Li2CdSiSe4 in I-4, -1.2% biaxial strain in the (001) plane
functional: PET-OMat-S (machine-learned potential)
ΔE vs. the undeformed cell: 0.855 meV per atom
mean in-plane stress (negative in compression): -0.456 GPa

zinc blende cadmium selenide in F-43m, -1.5% biaxial strain in the (111) plane
functional: Stillinger-Weber (force field)
ΔE vs. the undeformed cell: 4.526 meV per atom
mean in-plane stress (negative in compression): -1.781 GPa

Na2MoO4 (sodium molybdate) in Fd-3m, +1% biaxial strain in the (001) plane
functional: r2SCAN meta-GGA
ΔE vs. the undeformed cell: 1.005 meV per atom
mean in-plane stress (negative in compression): 1.175 GPa

Nb2O5 (niobium pentoxide) in Pmm2, +0.8% biaxial strain in the (010) plane
functional: DFT (PBEsol)
ΔE vs. the undeformed cell: 2.106 meV per atom
mean in-plane stress (negative in compression): 3.752 GPa

HfZrO4 in Cmmm, -1.5% biaxial strain in the (001) plane
functional: PET-OMat-S (machine-learned potential)
ΔE vs. the undeformed cell: 6.223 meV per atom
mean in-plane stress (negative in compression): -5.247 GPa

SnSi3Ge4 in Amm2, +2.4% shear strain between [100] and [001]
functional: PET-OMat-S (machine-learned potential)
ΔE vs. the undeformed cell: 2.366 meV per atom
τ: 1.291 GPa

InGaSeTe in Ima2, +1% biaxial strain in the (001) plane
functional: MACE-MPA-0 (machine-learned potential)
ΔE vs. the undeformed cell: 0.912 meV per atom
mean in-plane stress (negative in compression): 0.486 GPa

Ta2W2Mo in Fmm2, -0.8% uniaxial strain along [001]
functional: EAM (force field)
ΔE vs. the undeformed cell: 0.961 meV per atom
uniaxial stress σ (positive in tension): -2.308 GPa

cubic barium zirconate in Pm-3m, +1.6% uniaxial strain along [111]
functional: vdW-DF2
ΔE vs. the undeformed cell: 2.649 meV per atom
uniaxial stress σ (positive in tension): 3.304 GPa

LiCuBr2, sheet, +1% uniaxial strain in its plane, at right angles to a shortest lattice vector
functional: DFT (PBE)
ΔE vs. the undeformed cell: 0.173 meV per atom
σ_2D (uniaxial, tensile positive): 0.155 N/m

Ge4SSe2Te in Pm, -0.75% uniaxial strain along [100]
functional: r2SCAN+rVV10
ΔE vs. the undeformed cell: 0.107 meV per atom
uniaxial stress σ (positive in tension): -0.150 GPa

Tl2CdGeTe4 in I-42m, +1% uniaxial strain along [001]
functional: DFT (PBEsol)
ΔE vs. the undeformed cell: 0.386 meV per atom
uniaxial stress σ (positive in tension): 0.456 GPa

Pb11Bi in Pmm2, -1.6% uniaxial strain along [001]
functional: DFT (PBEsol)
remark: doubtful: the k-mesh, or the interpolation on it, may be too coarse
ΔE vs. the undeformed cell: 1.578 meV per atom
uniaxial stress σ (positive in tension): -1.125 GPa

In4NAs3 in R3m, +1.2% biaxial strain in the (10-10) plane
functional: PET-OMAD-S (machine-learned potential)
ΔE vs. the undeformed cell: 2.196 meV per atom
mean in-plane stress (negative in compression): 1.205 GPa

ordered WGe0.25Si1.75 in Pm, +1.6% biaxial strain in the (001) plane
functional: MACE-MPA-0 (machine-learned potential)
ΔE vs. the undeformed cell: 13.24 meV per atom
mean in-plane stress (negative in compression): 9.356 GPa

Y2Sc3N5 in C2/m, +1.5% biaxial strain in the (001) plane
functional: MACE-MPA-0+D3(BJ) (machine-learned potential)
ΔE vs. the undeformed cell: 7.574 meV per atom
mean in-plane stress (negative in compression): 6.275 GPa